1. the reaction of HF with H2Si in an H-capped Si2O2 ring: MP2 (PySCF, basis: jun-cc-pV(Q+d)Z) energy barrier 0.363 eV
2. Ru (10-12) GB with V_Ru (loose site): r2SCAN mean segregation energy ΔE_seg per point defect -0.39 eV, GB excess volume 0.901 Å, RA product 0.832 fΩ m²
3. As substituting for Ge in plane 2 (site 3, 1 Ge and 3 Si neighbors) at the a-Ti0.33(Si,Ge)0.67/Si0.5Ge0.5 interface, sample 3: HSE06+SOC bulk-to-site segregation energy -0.85 eV, electron Schottky barrier shift Δφ_Bn -0.615 eV
4. P hopping along Ge(for Si¹⁺)-O-Si⁴⁺ at a Si(111)/SiO2 interface, model A (across 35: Si-O-Si 151°): HSE06 energy of formation relative to the atom in the silicon crystal 1.67 eV
5. Cu Σ17(410) GB with O substituted for Cu at the loose site: PET-MAD (a learned potential) mean segregation energy ΔE_seg per point defect -0.81 eV, GB excess volume 0.860 Å
6. Se for Ge in the film (site 7, with 4 Ti and 1 Ge as neighbours) at a contact of amorphous Ti0.50Ge0.50 on Ge, sample 2: r2SCAN (our DFT code, on VASP's structure, k points: 4) bulk-to-site segregation energy -2.79 eV, electron Schottky barrier shift Δφ_Bn 0.005 eV
7. adsorbed oxygen on a single-layer Mo skin on Rh(111) (slab strained by +2%): the mean of r2SCAN and BEEF-vdW oxygen adsorption energy (θ = 1/4 ML) -4.27 eV, Δφ(θ = 1/4 ML) -0.09 eV, energy to exchange the top two layers with adsorbed oxygen 0.56 eV per atom
8. oxygen on Nb(110), after 1000 L of O2 at 400 K: PET-MAD (a learned potential) adsorption energy of the last-adsorbed oxygen atoms -4.93 eV, E_ads,avg(O) -5.45 eV
9. oxygen on Pd_ML/Ru(0001) exposed to 1 L O2 at 700 K: r2SCAN (VASP) adsorption energy of the last-adsorbed oxygen atoms -0.91 eV, E_ads,avg(O) -0.91 eV
10. a Σ11(113) grain boundary in Cu with its tight atom taken out, in a 2-fold cell: LDA (CP2K, on a learned potential's structure, mesh ang: 28, transmission mesh ang: 130) RA product 0.209 fΩ m²
11. Sn_Si defect at film site 7 of Si/a-Ti0.50Si0.50 interface sample 15 (coordination environment: 7 Ti, 1 Si): HSE06+SOC bulk-to-site segregation energy -0.29 eV, electron Schottky barrier shift Δφ_Bn -0.034 eV
12. adsorbed oxygen on a single-layer Tc skin on Pd(111) (slab strained by -2.2%): the mean of r2SCAN and BEEF-vdW oxygen adsorption energy (θ = 1/4 ML) -3.68 eV, wavenumber of the perpendicular mode of adsorbed O at 1/4 ML 485 1/cm, energy to exchange the top two layers with adsorbed oxygen 0.76 eV per atom